With r2SCAN, we obtain for Li2AgHgF8 (P-1) a distance to the next valence band of its spin of 0.41 eV.